Simulation summary

monoclinic (P21/c) Hf0.5Zr0.5O2 with Ho on 6.25% of the cation sites and compensating vacancies on 1.56% of the O sites, stress-free, one quasi-random Hf15Zr15Ho2O63 cell by DFT (LDA) (remark: not checked against measurements) -> E − E_Pca2_1 -33.0 meV per formula unit
rutile (titania), Ni replacing Ti (NiTi), total spin moment of 0 μB in the 0 charge state and 1 μB in the -1 charge state by DFT-HSE06 (remark: the same atoms are lower as another defect; the spin is unsure; a lower electronic state was found; depends on the cell's size; from an extrapolated curve; such barriers missed their lab check, and real ones can be far lower) -> classical thermal barrier for electron capture from the 1D configuration-coordinate model, starting charge state 0 1.08 eV
atomic F on the Ru/Si-terminated CsCl-type RuSi(110) surface, 1.4 F atoms/nm², most stable site by RPBE on rescaled rev-vdW-DF2 geometries (remark: the same calculation in rev-vdW-DF2 missed its lab check on pure metals) -> adsorption energy of F referenced to gaseous HF minus ½ H2, negative if exothermic -0.72 eV
NH3 adsorbed on Mo(321) with an I precoverage of 6.3 nm⁻², cell cross-section 1.11 nm^2 by rev-vdW-DF2 -> q_Bader(ads) 0.06 e, change in work function due to adsorption -0.30 eV, ω_max of the adsorbate (harmonic) 3404 cm-1
hafnium in place of an titanium atom in amorphous Ti42Si8N50, site average by RPBE on r2SCAN geometries (remark: not checked against measurements; a learned potential made the glass) -> formation energy of the substitutional atom, bulk Hf and Ti references 0.16 eV
fluorinated m-HfO2(-111) with 18.3 F/nm², reaction Hf* + 4 F* + Htfac(g) → Hf vacancy + HfF3(tfac)(g) + HF(g) (tfac = trifluoroacetylacetonate) at a top Hf atom (originally bonded to 6 F; already out on the surface, 6.3 Å from its lattice site), surface: rebuilt, cell area: 1.31 nm² by ωB97M-V//r2SCAN+rVV10 (remark: r2SCAN+rVV10 missed its lab check on which materials etch; the surface has many rebuilt forms, and lower ones may exist; the surface is metastable, as it has a lower form) -> energy of the overall reaction per atom removed 2.32 eV
P interstitial in a-W50Si20N30, initial guess: largest voids, structure relaxed, mean across sites by PBEsol on r2SCAN geometries (remark: the same calculation in r2SCAN missed its lab check; a learned potential made the glass; single hops understate the barrier to diffusion) -> smallest single-jump activation barrier 1.33 eV, solution energy at the transition state of the lowest-barrier hop (bulk P reference) 1.16 eV
GaN(0001) with a mixed termination of 75% Ga–OH and 25% Ga–H2O, etch step *Ga + *OH + HF(g) + NH3(g) → *Ga-F + H2O(g) + NH3(g) (HF turning OH into H2O, with NH3 as the proton's relay), 1.05 nm^2 surface supercell by HSE06-D3(BJ)//r2SCAN+rVV10 (remark: not checked against measurements; a barrierless path may exist; a higher saddle may lie on the way; the polar slab has an unscreened field; the saddle covers only a later part of the step; the saddle covers only part of the step; the saddle may be that of another motion; the surface is metastable, as it has a lower form) -> ETS − E_intermediate for the reverse step 0.44 eV
rhombohedral LAO [R-3c], F replacing O complexed with N replacing O (FO–NO), energetically preferred configuration in each charge state by DFT-r2SCAN (remark: rough, as the host's stress is far from linear; the supercell may bias an open shell's anisotropy; not checked against measurements) -> minimum eigenvalue of the elastic dipole tensor P(q = +1), electron chemical potential at the VBM (positive for a defect that expands the host) 1.3 eV, middle eigenvalue of the elastic dipole tensor, charge state +1, EF at the valence band maximum (positive for lattice expansion) 5.3 eV, highest elastic dipole principal value for the defect with charge +1, Fermi level at the top of the valence band (expansion positive) 6.0 eV
free-standing (001) slab of antipolar orthorhombic (Pbca) ZrO2 with 6 cation layers, orientation given for a 10.1 × 5.3 × 5.1 Å bulk cell, top and bottom each with 2 × (O exchanged for 2 F) per 53 Å² by PBEsol on r2SCAN+rVV10 geometries (remark: not checked against measurements; the bare film is only metastable) -> reaction energy relative to the bare film per O replaced by 2 F, consuming HF and releasing H2O (negative if favorable) -2.815 eV
unterminated 4H-SiC(11-20) surface, Cl atom (in BCl2; bonded to B, and to Si of the surface) of reacted BCl3 (split into BCl2 (on C and Si) and Cl (on Si)), adsorbed at an areal density of 0.93/nm² by PBEsol ΔSCF on r2SCAN+rVV10 geometries (remark: its lab check passed, but had no case like this; other products may be lower) -> Cl 2p3/2 BE (vs. E_vac of the adsorbate-free surface, one-point calibration to experiment) 206.21 eV
cubic zinc(II) selenide, B replacing Se (BSe), charge state -1, 2 unpaired electrons, free-carrier scattering neglected, defect concentration 1 × 10²⁰ cm⁻³ by HSE06 (partly with r2SCAN force constants) + T-matrix and Boltzmann transport (remark: the same calculation in r2SCAN missed its lab check on dopants that give free carriers; leaves out scattering by the defect's spin or reorientation; from a small supercell, whose images affect the defect strongly) -> LTC at 300 K with the defect modelled solely by its mass difference ΔM 15.9 W/(m·K)
cubic yttria, N replacing O complexed with Si replacing Y (NO–SiY), charge -1, spin 1/2, on the Y site with 6 O at a mean 2.28 Å, about C1 symmetry, nucleus: O with 1 Si at 1.69 Å and 3 Y at 2.50 to 2.78 Å, 2.62 Å from the atom with the most spin by PBEsol on HSE06 geometries (remark: this charge is never the stable one) -> ¹⁷O Fermi contact term -32.3 MHz, anisotropic ¹⁷O hyperfine coupling constant b (A∥ = a + 2b) -1.54 MHz, ¹⁷O quadrupolar coupling constant CQ -3.89 MHz, Voronoi atomic spin population ρ 0.045 electrons
Ba/Nb co-substituted Pca2₁ HfO2 (Ba on 3.12% of cation sites, Nb on 6.25% of cation sites), σ = 0, one Hf29Nb2BaO64 SQS supercell, coherent polarization reversal with polar/spacer layer exchange by r2SCAN+rVV10 -> anion switching displacement relative to the cations (mean) 0.578 angstrom, path-averaged effective charge of an anion -1.95 e
zirconium at the coincidence-lattice interface between Ru(0001) and the Ta-terminated (0001) face of WC-type TaN, one solute per 1.01 nm² of interface, lattice-matched at 16:13 surface cells with a 13.9° twist, mismatch strain of 2.2% and 2.2% taken up by TaN by DFT-PBEsol (remark: the same calculation in r2SCAN missed its lab check; an idealized interface, with no sites tried inside the TaN; the conductor would break within itself first) -> change in Griffith work of interfacial separation per solute atom (Rice-Wang, negative if embrittling), solute on the TaN fracture surface 0.58 eV
the reaction Al(N(CH3)2)2(hfac)* → Al(N(CH3)2)(hfac)* + N(CH3)2* on Al/Cu-terminated η2-CuAl(001) (axes b < c < a), hfac: hexafluoroacetylacetonate by r2SCAN+rVV10//rev-vdW-DF2 (remark: the same calculation in rev-vdW-DF2 missed its lab check) -> Ea from the adsorbed reactant 0.74 eV, transition-state energy referenced to the vapor-phase reactant -3.40 eV